the (011̄) Ag₁₃Zn₂ surface (P1̄) was studied in r2SCAN, where its surface energy equals 1.00 J/m2.

the (010) ScCo₂RuB₂ surface (Cmmm) was studied in r2SCAN, where its surface energy equals 2.26 J/m2.

Within r2SCAN, Ba4ZrTi3O12 (I4mm) is found to have a density of 6.06 g/cm³, an energy above competing phases of 7 meV/atom and a cohesive energy of 6.55 eV/atom.

the (302) BaSc₂Te₄ surface (Pnma) was studied in r2SCAN, where its surface energy equals 0.54 J/m2.

Sm₂Ge₂O₇ (samarium pyrogermanate) (Pnma) was studied in r2SCAN, where its bulk modulus equals 99 GPa.

Within r2SCAN+rVV10, Hg₉Cd₅Zn₆Te₄S₁₆ (P4̄) is found to have a volume of 24.9 Å³/atom.

Within r2SCAN+rVV10, the (110) half-Heusler ZrPtPb surface is found to have a surface energy of 1.87 J/m2.

Rb₃Mg₃CH₃Br₈ (Ama2) was studied in derived from HSE06, and from the study of self-trapping (r2SCAN+rVV10, with the carrier's self-interaction removed), with any spin-orbit correction, where its computed band gap, with any spin-orbit shift, less the depth of the self-trapped hole's level equals 1.64 eV.

NaCd₂AlO₄ (Pmn2₁) was studied in r2SCAN, where its energy of formation equals -1.99 eV/atom.

NaLiO (P6₃/mmc) was studied in r2SCAN, where its density equals 2.46 g/cm³, its energy above competing phases equals 63 meV/atom and its cohesive energy equals 3.44 eV/atom.

Pd₃Pt₃Pb₂Si (P6̄2m) was studied in r2SCAN, where its net moment equals 0.00 μB/atom.

La4Sc4AsSe10Br (P1) was studied in r2SCAN, where its bulk modulus equals 62 GPa.

Within r2SCAN, MgZr₁₆CdC₈Te₆ (P6̄) is found to have a volume of 18.3 Å³/atom.

Within r2SCAN, Mg₃In₂₈CrN₃₂ (P3m1) is found to have a net moment of 0.00 μB/atom.

KSc(C₂O₄)₂·4H₂O (I4₁/a) was studied in r2SCAN, where its volume equals 10.2 Å³/atom.

A (101̄0) slab of Ta₂C (tantalum hemicarbide) (P3̄m1) was studied in r2SCAN, where its surface energy equals 3.00 J/m2.

Ni5AlTe2 (I4/mmm) was studied in PBEsol, where its bulk modulus equals 74 GPa.

AgGa₁₁O₁₂F₁₂ (C2) was studied in r2SCAN+rVV10, where its energy of formation equals -2.32 eV/atom.

SrPdSe (Cmcm) was studied in r2SCAN, where its computed band gap equals 0.53 eV.

Within HSE06, Ti6Al2O (Fm-3m) is found to have a computed band gap of 0.21 eV.

V17SiO45 (Cm) was studied in r2SCAN+U, where its bulk modulus equals 66 GPa.

CdSe (cadmium selenide) (C2/m) (without spin polarization) was studied in HSE06, where its computed least direct gap equals 0.86 eV and its density equals 6.87 g/cm³. Experimentally, CdSe (cadmoselite, wurtzite type, P63mc) has a density of 5.66 g/cm³ (X-ray density). Experimentally, CdSe (α, P63mc) has a band gap of 1.74 eV (298 K).

GaAlSiO₅ (Pnma) was studied in r2SCAN, where its shear modulus equals 84 GPa and its Young's modulus equals 217 GPa.

MgNiIn₄Al₄F₃₀ (P1̄) (without spin polarization) was studied in r2SCAN+rVV10, where its density equals 4.27 g/cm³ and its cohesive energy equals 4.67 eV/atom.